Computed values

Task: estimate the scalar-relativistic PBE0 result for a pair of neutral K and Ba atoms in vacuum (lowest electronic state found, classical scattering, repulsive part of the potential, vs. center-of-mass energy) (remark: not checked against measurements).
Answer: momentum-transfer cross section at 100 eV 5.20 Å², momentum-transfer cross section at 300 eV 3.00 Å², momentum-transfer cross section at 1000 eV 1.47 Å² and momentum-transfer cross section at 3000 eV 0.722 Å²

Q: What does DFT (LDA) give for polar orthorhombic (Pca21) ZrO2 (clamped to the polar phase's (001) plane at +3% biaxial strain, in its own lowest orientation) (remark: not checked against measurements)?
A: The energy relative to the polar orthorhombic Pca2_1 film is -17.7 meV per formula unit.

Q: What does r2SCAN on r2SCAN+rVV10 geometries give for a surface O atom (bonded to Si, and to Al of the adsorbate; 0.3 Å below the adsorbate-free surface's top heavy atom) beside the adsorbed product of the step O-AlEt2* + H2O → O-AlEt(OH)* + C2H6 (earlier: AlEt3 monomer binds at O-H and loses Et as C2H6) on (101) face of alpha-cristobalite SiO$_2$ carrying 4.9 hydroxyls per square nanometre as single silanols (adsorbed at a surface density of 0.61 × 10¹⁴ per cm²) (remark: the product may have lower forms)?
A: The Bader effective charge of oxygen in the ground state is -1.62 e and the Bader charge of O with the core hole (hole charge included) is -0.89 e.

Q: What does r2SCAN+rVV10 give for 3-layer WS$_2$ with AbA BcB CaC stacking (bottom-up stacking notation, uppercase anions) (remark: not checked against measurements)?
A: The Γ-point valence band edge referenced to the upper vacuum level is -5.448 eV, the layer-projected weight of the valence band maximum (VBM) on layer 1 from the bottom is 16 %, the layer-projected weight of the valence band maximum (VBM) on layer 2 from the bottom is 57 %, the layer-projected weight of the valence band maximum (VBM) on layer 3 from the bottom is 27 %, the CBM at K vs. vacuum (top surface) is -4.096 eV and the proportion of the conduction-band-edge state localised in layer 1 from the bottom is 100 %.

Q: What does r2SCAN-D4//ωB97X-D3(BJ) give for the gas-phase dissociation BH(OH) → B(OH) + H (remark: not checked against measurements)?
A: The bond dissociation energy at 0 K is 2.63 eV.

Q: What does LDA on r2SCAN+rVV10 geometries give for a slab model of the orthorhombic Pca21 Hf$_{0.5}$Zr$_{0.5}$O$_2$ (101) surface (free-standing, 3 cation layers) ([001] polar axis, Hf and Zr on alternating atomic planes, pristine surfaces identified by the unrelaxed slab's polarization) (remark: not checked against measurements; the film left that phase as it relaxed, and what it became depends on the search)?
A: The surface excess energy per unit area relative to the parent crystal, averaged over both sides is 1.811 J/m², the energy difference E − E$_m$ (m: bulk monoclinic P21/c phase) is 1430.0 meV per cation and the E$_{vac}$(P+ face) − E$_{vac}$(P− face) is 0.07 eV.

Q: What does transition-state theory on HSE06-D3(BJ)//r2SCAN+rVV10 with a CCSD(T) cluster correction give for the reaction Si2H6(g) → Si2H5* + H* (dissociative adsorption; Si2H5 goes to the Ge atom and H to the Si atom) at two bonded surface atoms (bare Si and bare Ge) on otherwise H-passivated Si(110) surface (1.25 nm² supercell) (remark: r2SCAN+rVV10 missed its lab check on barriers)?
A: The common logarithm of the rate constant in s⁻¹ for the adsorbed reactant to cross the barrier at 800 °C is 10.1 and the common logarithm of the rate constant in s⁻¹ for the adsorbed reactant to cross the barrier at 1000 °C is 10.4.

Task: estimate the DFT-PBEsol result for baddeleyite-type (P21/c) Hf$_{0.5}$Zr$_{0.5}$O$_2$ with 12.5% V substitution and 3.12% charge-compensating vacancies, both as a share of cation sites (0 GPa, Zr$_{14}$Hf$_{13}$V$_4$O$_{64}$ quasirandom supercell, single configuration) (remark: not checked against measurements).
Answer: calculated VBM–CBM gap (counting any defect levels) 2.12 eV

Q: What does r2SCAN with HSE06 band edges give for Li on C's site in 3C-SiC [F-43m] (remark: an unsure finite-size correction)?
A: The zero-phonon line energy E$_{ZPL}$ for capture of a hole by the defect with charge +2 is 1.38 eV, the E$_{rel}$ (h⁺ capture at q = +2) is 0.42 eV, the average phonon energy ⟨ħω⟩ for hole trapping at a defect of charge +2 is 73 meV, the lower-bound Huang-Rhys factor for capture of a hole by the defect with charge +2 is 5.7, the classical barrier for nonradiative hole capture in charge state +2 is 0.54 eV and the emission linewidth at 300 K for hole capture by the +2 charge state is 0.44 eV.

Q: What does ωB97M(2)//PBE0-D3(BJ) give for the gas-phase reaction SnCl3(NEtMe) → SnCl3(NHMe) + C2H4 (remark: not checked against measurements)?
A: The heat of reaction at 298 K (ΔH, negative if exothermic) is 85.2 kJ/mol.

Q: What does DFT (r2SCAN) give for the H-N interstitial pair in tantalum [Im$\bar{3}$m] (cell with 108 lattice sites, solute–solute distance 4.08 Å, 1 bridging host atom, H 4-fold and N 6-fold coordinated to Ta)?
A: The change in total relaxation volume on association of the two defects is -0.1 Å^3, the maximum displacement d$_{max}$ of the host atoms is 0.37 Å, the QTAIM atomic charge q(H) is -0.72 e, the shortest hydrogen-tantalum distance is 1.92 Å, the QTAIM atomic charge q(N) is -1.78 e and the shortest nitrogen-tantalum distance is 2.03 Å.

Q: What does transition-state theory with Eckart tunneling on r2SCAN-D4//ωB97X-D3(BJ) give for the reaction of TaI$_5$ with N$_2$H$_4$ to form Ta(NH$_2$NH)I$_4$ and HI in the gas phase (remark: the same calculation in ωB97M-V missed its lab check on rates; overstated, as the saddle lies below the reactants)?
A: The log₁₀ of the second-order rate constant (cm³ molecule⁻¹ s⁻¹) in the infinite-pressure limit at 100 °C is -10.0, the log₁₀ of the second-order rate constant (cm³ molecule⁻¹ s⁻¹) in the infinite-pressure limit at 200 °C is -11.2, the log₁₀ of the second-order rate constant (cm³ molecule⁻¹ s⁻¹) in the infinite-pressure limit at 300 °C is -11.9 and the log₁₀ of the second-order rate constant (cm³ molecule⁻¹ s⁻¹) in the infinite-pressure limit at 400 °C is -12.5.

Task: estimate the transition-state theory on rev-vdW-DF2//r2SCAN+rVV10 result for the reaction Ru(dmbd)(CO)3 → Ru(CO)3* + dmbd* (Ru(dmbd)(CO)3 = tricarbonyl(2,3-dimethylbutadiene)ruthenium) at a full inhibitor layer of acetic acid (bound by AcOH → C2H3O2* + ½ H2; 5.6 per nm²) on pristine (100) surface of TiN (1.78 nm² slab cell, gas phase at 10 Pa) (remark: not checked against measurements; from a constrained structure, not a true saddle; its electronic state is in doubt; with estimated vibrations).
Answer: log10(k/s⁻¹) from the adsorbed state at 250 °C -31.2

Q: What does rev-vdW-DF2 give for Si(CH3)2(OCH(CH2N(CH3)2)(CH3)) adsorbed on Cu(111)?
A: The shortest N–Cu bond length between adsorbate and surface is 2.33 Å, the shortest O–Cu bond length between adsorbate and surface is 2.16 Å, the shortest Si–Cu bond length between adsorbate and surface is 2.34 Å, the intra-adsorbate C–C bond length is 1.53 Å, the d$_{max}$(C-N) within the adsorbate is 1.48 Å and the r(C–O) within the adsorbate is 1.44 Å.

Task: estimate the DFT (r2SCAN) result for an In atom (bonded to 6 O; 3.04 Å from the defect) at interstitial H (charge +1; as a hydroxyl; nearest metals Zn at 2.4 Å, Ga at 2.5 Å, Ga at 2.5 Å, In at 2.6 Å and In at 3.0 Å) in amorphous InGaZnO4 of low density (5.53 g/cm³) (remark: not checked against measurements; a learned potential made the glass; without the cell's charged background, about 0.2 eV higher per unit of positive charge; with the core hole its sign may differ).
Answer: initial-state indium 1s core-electron binding energy minus its mean value in the film without defects 0.35 eV and ΔE$_B$(In 1s, initial state) with respect to the same site in the defect-free cell 0.17 eV

Q: What does LAK + Boltzmann transport with a constant mean free path give for TaNi$_2$Te$_2$ [Pnma] (r2SCAN-relaxed structure, b < a < c) (remark: the same calculation in r2SCAN missed its lab check; without dispersion, so weakly bound layers or chains may lie too far apart; the mean Hall coefficient's sign depends on the scattering that is assumed; so anisotropic that a polycrystal's value can lie far from the mean; numerically unsure, as it hardly conducts in one direction)?
A: The ordinary low-field Hall coefficient R$_H$ for B ∥ a at 295 K (negative for electrons) is 8.23 ×10⁻¹⁰ m³/C, the ordinary R$_H$ (B ∥ b, B → 0, 295 K) is -18.6 ×10⁻¹⁰ m³/C, the ordinary Hall coefficient R$_0$ in the low-field limit (T = 295 K, H ∥ c, negative for electrons) is 6.08 ×10⁻¹⁰ m³/C and the direction-averaged initial slope dρ_H/dB of the ordinary Hall resistivity at 295 K (negative if electron-like) is -1.42 ×10⁻¹⁰ m³/C.

Q: What does rev-vdW-DF2 give for the band of the wag of SiH2 bonded to two Ge (one mode per cell) at the reacting site after the step SiH2(g) → SiH2* (at neighbouring atoms of two dimers in one row (bare Ge and bare Ge)) on pristine Si(001)(2×1) (2.4 nm² surface cell) (remark: not checked against measurements; the product may have lower forms)?
A: The absolute IR intensity A per cell (E-field perpendicular to the surface) is 0.1 km/mol.

Q: What does HSE06 ΔSCF on r2SCAN geometries give for Cu$_{\mathrm{Hf}}$ in monoclinic hafnia (charge -3, atom: Hf with 7 O at 1.95 to 2.32 Å, 3.4 Å from the defect) (remark: such values missed their lab check, which had only other elements; the frozen core may make Hf's shifts 10 to 20% too large)?
A: The Hf 4f binding energy shift with respect to the pristine bulk is -0.99 eV.

Task: estimate the rev-vdW-DF2 result for Br in place of one Ni atom 3.3 Å below the Ni/Si-terminated NiSi(010) surface (axes b < a < c) (remark: metastable, as a structure with a displaced host atom lies lower).
Answer: z(Br) − z(top atoms of clean surface) -3.06 Å, shift of Br from its lattice site 0.70 Å, distance between Br and the closest Ni atom 2.29 Å, distance between Br and the closest Si atom 2.47 Å, AIM atomic charge q_Br -0.57 e and largest shift in a host atom's position 0.92 Å

Task: estimate the r2SCAN+rVV10//rev-vdW-DF2 result for the (100) surface of Al3Ti [I4/mmm] (axes: 3.8 × 3.8 × 8.6 Å) (remark: not checked against measurements).
Answer: workfunction 4.47 eV

Task: estimate the r2SCAN with spin–orbit coupling result for δ-Pd2Al3 [P-3m1] (remark: not checked against measurements).
Answer: (ħω_p,a)² 39.1 eV² and c-axis Drude plasma energy squared 24.4 eV²

Q: What does DFT-PBEsol give for the band of the scissor of NH2 bonded to two Si (one mode per cell) at the reacting site after the step N-MoF5* + N2H4 → N-MoF4(NHNH2)* + HF (earlier: MoF6 binds at N-H and loses F as HF; one surface proton had also moved) on β-Si3N4(0001) with 6.0 NH2 and 6.0 NH per nm² (1.5 nm² cell) (remark: not checked against measurements; the product may have lower forms)?
A: The absolute IR intensity A per cell (E-field perpendicular to the surface) is 14 km/mol.

Q: What does r2SCAN ΔSCF on r2SCAN+rVV10 geometries give for an O atom (bonded to Al and 2 Ru of the surface) of reacted N2O (split into N2 (on Ru) and O (on Al and Ru)) on bare, unpassivated (110) RuAl (adsorbed at a surface density of 1.00 × 10¹⁴ per cm²) (remark: its lab check passed, but had no case like this; other products may be lower)?
A: The binding energy of the O 1s photoemission line (zero at the Fermi level, calibrated using one measured line) is 529.84 eV.

Q: What does harmonic transition-state theory on r2SCAN+rVV10//rev-vdW-DF2 give for *CCCC(CF$_2$)O → *CCCC(CF)O + *F on theta-CuAl$_2$(001) (Al-terminated) (remark: the same calculation in rev-vdW-DF2 missed its lab check on barriers; the surface itself rearranges)?
A: The log10 of the reverse rate coefficient in s⁻¹ per surface site at 300 °C, for unit coverages of the reacting species is -7.3.